Calculations on MnPdNi2 in P4/mmm with PET-OMat-S (machine-learned potential) yield an elastic tensor component C44 of 115.1 GPa, a Hill-averaged Poisson ratio of 0.286, a speed of sound (longitudinal, polycrystalline) of 5.349 km s⁻¹, a transverse elastic wave velocity in the polycrystal of 2.930 km s⁻¹ and a Debye temperature from elastic constants of 418.4 K.
Calculations on ThCs2Br6 in P-3m1, #164 with DFT (PBEsol) yield an elastic tensor component C44 of 3.26 GPa, a frequency of the highest optical mode at Γ in the computed cell of 186.2 1/cm, a Hill-averaged Poisson ratio of 0.305, a speed of sound (longitudinal, polycrystalline) of 1.975 km s⁻¹, a transverse elastic wave velocity in the polycrystal of 1.046 km s⁻¹ and a Debye temperature from elastic constants of 103.8 K.
With SevenNet-l3i5 (machine-learned potential), we obtain for ordered W0.5Mo0.5Pt2 in P4/mmm, #123 an elastic tensor component C44 of 72.37 GPa, a Hill-averaged Poisson ratio of 0.402, a speed of sound (longitudinal, polycrystalline) of 4.212 km s⁻¹, a transverse elastic wave velocity in the polycrystal of 1.702 km s⁻¹ and a Debye temperature from elastic constants of 229.1 K.
Calculations on SrGa3 in R-3m with PET-OMat-S (machine-learned potential) yield an elastic tensor component C44 of 21.91 GPa, a Hill-averaged Poisson ratio of 0.286, a speed of sound (longitudinal, polycrystalline) of 3.198 km s⁻¹, a transverse elastic wave velocity in the polycrystal of 1.750 km s⁻¹ and a Debye temperature from elastic constants of 199.8 K.
Calculations on Ag8Cu in I4/mmm, #139 with MACE-MPA-0 (machine-learned potential) yield an elastic tensor component C44 of 42.96 GPa, a Hill-averaged Poisson ratio of 0.358, a speed of sound (longitudinal, polycrystalline) of 3.517 km s⁻¹, a transverse elastic wave velocity in the polycrystal of 1.653 km s⁻¹ and a Debye temperature from elastic constants of 213.7 K.
With PET-OMAD-S (machine-learned potential), we obtain for LaSeF (lanthanum fluoride selenide) in P-6m2, #187 an elastic tensor component C44 of 42.40 GPa, a Hill-averaged Poisson ratio of 0.286, a speed of sound (longitudinal, polycrystalline) of 4.097 km s⁻¹, a transverse elastic wave velocity in the polycrystal of 2.242 km s⁻¹ and a Debye temperature from elastic constants of 270.2 K.
With hybrid DFT (HSE06), we obtain for Zn2AgHf in F-43m, #216 an elastic tensor component C44 of 53.44 GPa and a Hill-averaged Poisson ratio of 0.373.
Calculations on Al3NPAs in P3m1, #156 with MACE-MPA-0 (machine-learned potential) yield an elastic tensor component C44 of 33.76 GPa, a Hill-averaged Poisson ratio of 0.343, a hardness (Vickers, empirical estimate) of 5.081 GPa, a speed of sound (longitudinal, polycrystalline) of 6.710 km s⁻¹, a transverse elastic wave velocity in the polycrystal of 3.278 km s⁻¹ and a Debye temperature from elastic constants of 420.2 K.
With PET-MAD-S 1.6 (machine-learned potential), we obtain for stannite Ag2CdGeSe4 in I-42m an elastic tensor component C44 of 19.23 GPa, a Hill-averaged Poisson ratio of 0.371, a speed of sound (longitudinal, polycrystalline) of 3.460 km s⁻¹, a transverse elastic wave velocity in the polycrystal of 1.565 km s⁻¹ and a Debye temperature from elastic constants of 176.4 K.
With PET-OMat-S (machine-learned potential), we obtain for MoTaN2 in P-6, #174 an elastic tensor component C44 of 136.5 GPa, a Hill-averaged Poisson ratio of 0.331, a speed of sound (longitudinal, polycrystalline) of 6.554 km s⁻¹, a transverse elastic wave velocity in the polycrystal of 3.293 km s⁻¹ and a Debye temperature from elastic constants of 491.9 K.
With PET-OMat-S (machine-learned potential), we obtain for NiRh3 in P-6m2, #187 (remark: not the ground state) an elastic tensor component C44 of 59.10 GPa, a Hill-averaged Poisson ratio of 0.329, a speed of sound (longitudinal, polycrystalline) of 5.454 km s⁻¹, a transverse elastic wave velocity in the polycrystal of 2.754 km s⁻¹ and a Debye temperature from elastic constants of 386.6 K.
With MACE-MPA-0 (machine-learned potential), we obtain for Ba3O2S in P-3m1, #164 an elastic tensor component C44 of 29.34 GPa, a Hill-averaged Poisson ratio of 0.285, a speed of sound (longitudinal, polycrystalline) of 4.039 km s⁻¹, a transverse elastic wave velocity in the polycrystal of 2.213 km s⁻¹ and a Debye temperature from elastic constants of 250.1 K.
With PET-MAD-S 1.6 (machine-learned potential), we obtain for PtIrW2 in P4/mmm, #123 an elastic tensor component C44 of 162.0 GPa, a Hill-averaged Poisson ratio of 0.263, a speed of sound (longitudinal, polycrystalline) of 4.920 km s⁻¹, a transverse elastic wave velocity in the polycrystal of 2.789 km s⁻¹ and a Debye temperature from elastic constants of 373.6 K.
With SevenNet-0 (machine-learned potential), we obtain for Na2SiTeO6 in R3 an elastic tensor component C44 of 21.95 GPa, a Hill-averaged Poisson ratio of 0.295, a speed of sound (longitudinal, polycrystalline) of 5.855 km s⁻¹, a transverse elastic wave velocity in the polycrystal of 3.156 km s⁻¹ and a Debye temperature from elastic constants of 459.5 K.
Calculations on Pb4CdTe5 in I4/m with PET-MAD-S 1.6 (machine-learned potential) yield an elastic tensor component C44 of 11.06 GPa and a Hill-averaged Poisson ratio of 0.290.
With GFN1-xTB (tight binding), we obtain for ordered Nb0.875Ta0.125 in I4/mmm, #139 an elastic tensor component C44 of 48.01 GPa, a Hill-averaged Poisson ratio of 0.335, a speed of sound (longitudinal, polycrystalline) of 4.293 km s⁻¹, a transverse elastic wave velocity in the polycrystal of 2.140 km s⁻¹ and a Debye temperature from elastic constants of 269.1 K.
Calculations on Sn9C in R3m with SevenNet-l3i5 (machine-learned potential) yield an elastic tensor component C44 of 9.32 GPa, a Hill-averaged Poisson ratio of 0.391, a hardness (Vickers, empirical estimate) of 1.622 GPa, a speed of sound (longitudinal, polycrystalline) of 3.258 km s⁻¹, a transverse elastic wave velocity in the polycrystal of 1.377 km s⁻¹ and a Debye temperature from elastic constants of 146.5 K.
Calculations on V4Nb in R-3m with PET-MAD-S 1.6 (machine-learned potential) yield an elastic tensor component C44 of 34.84 GPa, a Hill-averaged Poisson ratio of 0.419, a speed of sound (longitudinal, polycrystalline) of 4.998 km s⁻¹, a transverse elastic wave velocity in the polycrystal of 1.861 km s⁻¹ and a Debye temperature from elastic constants of 257.7 K.
Calculations on InAgMg2Se4 in I-42m, #121 with PET-OMat-S (machine-learned potential) yield an elastic tensor component C44 of 20.43 GPa, a Hill-averaged Poisson ratio of 0.352, a speed of sound (longitudinal, polycrystalline) of 3.802 km s⁻¹, a transverse elastic wave velocity in the polycrystal of 1.815 km s⁻¹ and a Debye temperature from elastic constants of 200.4 K.
With MACE-MPA-0+D3(BJ) (machine-learned potential), we obtain for CsLiSnBr6 in P312 an elastic tensor component C44 of 3.57 GPa, a frequency of the highest optical mode at Γ in the computed cell of 242.8 1/cm, a Hill-averaged Poisson ratio of 0.330, a speed of sound (longitudinal, polycrystalline) of 2.104 km s⁻¹, a transverse elastic wave velocity in the polycrystal of 1.059 km s⁻¹ and a Debye temperature from elastic constants of 105.6 K.
With PET-OMat-S (machine-learned potential), we obtain for ordered Rb2S0.5Se0.5 in P4/mmm, #123 an elastic tensor component C44 of 5.70 GPa, a Hill-averaged Poisson ratio of 0.296, a speed of sound (longitudinal, polycrystalline) of 2.820 km s⁻¹, a transverse elastic wave velocity in the polycrystal of 1.517 km s⁻¹ and a Debye temperature from elastic constants of 144.7 K.
Calculations on CdSrBiAsO6 in R3 with PET-MAD-S 1.6 (machine-learned potential) yield an elastic tensor component C44 of 53.57 GPa, a Hill-averaged Poisson ratio of 0.313, a speed of sound (longitudinal, polycrystalline) of 5.487 km s⁻¹, a transverse elastic wave velocity in the polycrystal of 2.861 km s⁻¹ and a Debye temperature from elastic constants of 403.9 K.
Calculations on Ti3NbCN3 in P3m1, #156 with PET-OMat-S (machine-learned potential) yield an elastic tensor component C44 of 80.80 GPa, a Hill-averaged Poisson ratio of 0.270, a speed of sound (longitudinal, polycrystalline) of 8.609 km s⁻¹, a transverse elastic wave velocity in the polycrystal of 4.836 km s⁻¹ and a Debye temperature from elastic constants of 734.3 K.
With SevenNet-l3i5 (machine-learned potential), we obtain for NiRh2Hf in P4/mmm, #123 an elastic tensor component C44 of 66.78 GPa, a Hill-averaged Poisson ratio of 0.354, a speed of sound (longitudinal, polycrystalline) of 4.672 km s⁻¹, a transverse elastic wave velocity in the polycrystal of 2.219 km s⁻¹ and a Debye temperature from elastic constants of 302.6 K.
With PET-MAD-S 1.6 (machine-learned potential), we obtain for RhCsS2 in R-3m, #166 an elastic tensor component C44 of 33.13 GPa, a Hill-averaged Poisson ratio of 0.273, a speed of sound (longitudinal, polycrystalline) of 4.644 km s⁻¹, a transverse elastic wave velocity in the polycrystal of 2.595 km s⁻¹ and a Debye temperature from elastic constants of 304.9 K.
Calculations on WTi in P4/nmm, #129 with PET-OMAD-S (machine-learned potential) yield an elastic tensor component C44 of 53.37 GPa, a Hill-averaged Poisson ratio of 0.356, a speed of sound (longitudinal, polycrystalline) of 4.372 km s⁻¹, a transverse elastic wave velocity in the polycrystal of 2.065 km s⁻¹ and a Debye temperature from elastic constants of 274.9 K.
With MACE-MPA-0 (machine-learned potential), we obtain for Sn3CuBa in I4mm, #107 an elastic tensor component C44 of 21.23 GPa, a Hill-averaged Poisson ratio of 0.344, a speed of sound (longitudinal, polycrystalline) of 3.215 km s⁻¹, a transverse elastic wave velocity in the polycrystal of 1.569 km s⁻¹ and a Debye temperature from elastic constants of 173.8 K.
With DFT (PBEsol), we obtain for Mo4Ti2Nb3 in P-3m1, #164 an elastic tensor component C44 of 66.19 GPa, a Hill-averaged Poisson ratio of 0.390, a speed of sound (longitudinal, polycrystalline) of 5.505 km s⁻¹, a transverse elastic wave velocity in the polycrystal of 2.338 km s⁻¹ and a Debye temperature from elastic constants of 312.1 K.
With PET-MAD-S 1.6 (machine-learned potential), we obtain for PdTa4 in I4/mmm, #139 an elastic tensor component C44 of 78.53 GPa, a Hill-averaged Poisson ratio of 0.367, a speed of sound (longitudinal, polycrystalline) of 3.882 km s⁻¹, a transverse elastic wave velocity in the polycrystal of 1.779 km s⁻¹ and a Debye temperature from elastic constants of 230.6 K.
With PET-OMat-S (machine-learned potential), we obtain for Zr2WMo3 in R-3m an elastic tensor component C44 of 56.56 GPa, a Hill-averaged Poisson ratio of 0.352, a speed of sound (longitudinal, polycrystalline) of 5.233 km s⁻¹, a transverse elastic wave velocity in the polycrystal of 2.500 km s⁻¹ and a Debye temperature from elastic constants of 316.6 K.
With PET-OMAD-S+D3(BJ) (machine-learned potential), we obtain for YLu5O9 in P3m1, #156 (remark: doubtful: it relaxed to a cell whose proportions differ from the given one's by over 8%) an elastic tensor component C44 of 131.8 GPa, a Hill-averaged Poisson ratio of 0.197, a speed of sound (longitudinal, polycrystalline) of 5.655 km s⁻¹, a transverse elastic wave velocity in the polycrystal of 3.472 km s⁻¹ and a Debye temperature from elastic constants of 496.6 K.
With PET-OMAD-S (machine-learned potential), we obtain for In2Ga2P3Bi in R3m, #160 an elastic tensor component C44 of 24.80 GPa, a Hill-averaged Poisson ratio of 0.298, a speed of sound (longitudinal, polycrystalline) of 4.149 km s⁻¹, a transverse elastic wave velocity in the polycrystal of 2.227 km s⁻¹ and a Debye temperature from elastic constants of 251.8 K.